We ran r²SCAN on Nb3N2 (I4/mmm) and found that its net magnetization is 0.00 Bohr magnetons per atom.
When Mg9Te2Se5S2 (Pmn2_1, #31) is calculated with r²SCAN, the net magnetization is 0.00 Bohr magnetons per atom.
We ran HSE on ReW7CuBa15O40 (Cm, #8) and found that its net magnetization is 0.00 Bohr magnetons per atom.
When aluminum molybdenum rhenium nitride (Al8Mo11ReN24) (C2, #5) is calculated with r²SCAN, the net magnetization is 0.00 Bohr magnetons per atom.
When strontium yttrium manganese fluoride (Sr3Y8MnF32) (Pm, #6) is calculated with r2SCAN0 (remark: the magnetic order is undecided), the net magnetization is 0.11 Bohr magnetons per atom.
We ran r2SCAN+U+rVV10 on CuS4O13 (P21/c) (remark: the magnetic order is undecided) and found that its net magnetization is 0.06 Bohr magnetons per atom.
We ran r2SCAN+rVV10 on CdMgCa2As2Te (R3m, #160) and found that its net magnetization is 0.00 Bohr magnetons per atom.
We ran r2SCAN+rVV10 on YMnZr5Mo11O48 (Cm) and found that its net magnetization is 0.00 Bohr magnetons per atom.
When Mo2NbTe5I (Pmmn, #59) is calculated with r²SCAN, the net magnetization is 0.00 Bohr magnetons per atom.
When InCuSeS (I2_12_12_1, #24) is calculated with HSE, the net magnetization is 0.00 Bohr magnetons per atom.
We ran r²SCAN on holmium beryllium silicide (HoBeSi) (P-6m2, #187) (remark: 4f moments left out) and found that its net magnetization is 0.00 Bohr magnetons per atom.
When K4Bi2Si2O13C2 (R-3m, #166) is calculated with r2SCAN+rVV10, the net magnetization is 0.00 Bohr magnetons per atom.
When lanthanum gold oxide (LaAuO) (P4/nmm, #129) is calculated with r²SCAN, the net magnetization is 0.00 Bohr magnetons per atom.
When W4Mn2K3Cs9O24 (P-1, #2) is calculated with r2SCAN+U (remark: the magnetic order is undecided), the net magnetization is 0.05 Bohr magnetons per atom.
When Y4Sc3S8 (I4/mmm) is calculated with GGA-PBEsol, the net magnetization is 0.00 Bohr magnetons per atom.
When GaAlO3 (R32) is calculated with r²SCAN, the net magnetization is 0.00 Bohr magnetons per atom.
When barium mercury oxide (Ba5Hg3O) (P4/mmm, #123) is calculated with r2SCAN+rVV10, the net magnetization is 0.00 Bohr magnetons per atom.
When magnesium cadmium hafnium nitride (MgCdHf2N4) (P2/c, #13) is calculated with r²SCAN, the net magnetization is 0.00 Bohr magnetons per atom.
We ran r²SCAN on magnesium aluminum tin nitride (MgAl3SnN5) (P2_1, #4) and found that its net magnetization is 0.00 Bohr magnetons per atom.
We ran HSE on Ta2NdO5N (Pnma, #62) (remark: 4f moments left out) and found that its net magnetization is 0.00 Bohr magnetons per atom.
When MgPt3TlSb (P63/mmc) is calculated with r2SCAN+rVV10, the net magnetization is 0.00 Bohr magnetons per atom.
We ran r²SCAN on intermetallic Sc5Pd9ZnSn4 (I-4, #82) and found that its net magnetization is 0.00 Bohr magnetons per atom.
We ran r²SCAN on silver bismuth oxide (Ag3Bi4O12) (R-3, #148) and found that its net magnetization is 0.06 Bohr magnetons per atom.
We ran r2SCAN+rVV10 on intermetallic RhBi6 (R-3m, #166) and found that its net magnetization is 0.00 Bohr magnetons per atom.
When intermetallic Y2Re3Ir (R-3m, #166) is calculated with r²SCAN, the net magnetization is 0.00 Bohr magnetons per atom.
When B15AsN16 (C2/m) is calculated with HSE06+D3, the net magnetization is 0.00 Bohr magnetons per atom.
We ran r2SCAN+rVV10 on thallium lead bismuth telluride (TlPb2BiTe4) (P4/mmm, #123) and found that its net magnetization is 0.00 Bohr magnetons per atom.
When MgAl2Se4 (Pc) is calculated with r2SCAN+rVV10, the net magnetization is 0.00 Bohr magnetons per atom.
We ran r2SCAN+rVV10 on PaTcTe6SO16(SO4)3 (P1) (remark: the magnetic order is undecided) and found that its net magnetization is 0.10 Bohr magnetons per atom.
When manganese cobalt nickel boride (MnCo6Ni6B) (R-3, #148) is calculated with r²SCAN, the net magnetization is 1.25 Bohr magnetons per atom.
We ran r²SCAN on Ba4Ce4O13 (Pm, #6) and found that its net magnetization is 0.00 Bohr magnetons per atom.
We ran r2SCANh on ReMo3AsTe7 (Pm, #6) and found that its net magnetization is 0.00 Bohr magnetons per atom.